Calculated properties

With PBEsol, we obtain for Ti3Ru2Al (P4/mmm, no. 123) a single-crystal elastic constant C33 of 200.3 GPa, a single-crystal elastic constant C44 of 101.4 GPa, a polycrystalline Poisson's ratio ν (Hill average) of 0.301, an isotropic aggregate VP of 6.405 km s⁻¹, a S-wave velocity of the polycrystalline material of 3.417 km s⁻¹ and a θD from elastic constants of 464.7 K.